formula  space group  system  measured  theory  remark  result
(100) TiW surface  Cmmm  7.8 Å thick layer  -  PBEsol  -  average nearest-neighbor distance 2.624 Å; slab thickness between the outermost nuclei 6.164 Å; minimum interatomic distance 2.567 Å
Al5SbPAs3  Cm  -  -  PET-MAD-S 1.6 (machine-learned potential)  -  average volume per atom 23.6 A^3/atom
CaF2 (calcium fluoride)  Pnma  (001)-oriented surface, 10.4 Å thick layer  -  PBE  -  electron affinity (EA) 1.05 eV
AlB2N3  I-4m2  Cd replacing Al (Cd_Al), substitution level 1/5  -  PBE+D3(BJ)  doubtful: it includes the strain energy of another functional's geometry  substitution energy E_sub 6.64 eV
CoPtNi  P4/nmm  (100) surface, 5.3 Å film  -  PBEsol  -  WF 5.22 eV
Y3Cu2  P63/m  -  -  LDA (VWN)  -  average DOS within approximately ±0.4 eV of the Fermi level 1.152 states/eV per atom
Ba2Hf7O16  R-3  neutral vacancy on the Hf sublattice (V_Hf) (6-fold site), supercell of 25 atoms  -  PBEsol  -  calculated widest gap in the density of states around E_F 4.375 eV; calculated E_LUMO − E_HOMO 0.000 eV
wurtzite CdO  P63mc  (11-20) surface, 3.6 Å film  bulk CdO (Fm-3m): smallest direct gap 2.35 eV (295 K)  PBEsol  -  calculated minimum direct band gap 1.455 eV
ordered WSe1.5S0.5  Cm  two-dimensional (2D) nanosheet, layer number N = 1  -  r²SCAN  doubtful  electron affinity (EA) 3.87 eV
ZrWCB  R3m  neutral W-on-Zr antisite, 28-atom cell, from the pure elements  -  PBE  -  formation enthalpy 1.96 eV
AlInPAs  I212121  -  -  SevenNet-l3i5 (machine-learned potential)  -  average volume per atom 25.0 A^3/atom
(0001) Pt2Si3 surface  P63/mmc  18.2 Å thick layer  -  LDA  -  calculated bandgap energy 0.00 eV
ordered AlP0.2As0.8  P1  neutral vacancy on the Al sublattice (V_Al) (site 3 of 5), supercell of 30 atoms  -  HSE06  -  calculated widest gap in the density of states around E_F 1.296 eV; calculated E_LUMO − E_HOMO 0.249 eV; total spin magnetic moment of the cell 3 μB; largest local spin magnetic moment μ_spin 0.317 μB
(100) SnGe5 surface  C2/m  hydrogen-terminated film, 12.5 Å thick  -  HSEsol  doubtful: the step to a band edge, which was taken from another method's bands, may not hold here  E_vac − E_VBM 4.69 eV
(001) pyrite-type silicon diphosphide surface  -  11.4 Å thick layer  -  r²SCAN  -  average DOS within approximately ±0.2 eV of the Fermi level 0.066 states/eV per atom
Hf2ZrSe6  -  two-dimensional (2D) nanosheet  -  SevenNet-l3i5 (machine-learned potential)  -  in-plane ⟨Y_2D⟩ 51.99 N/m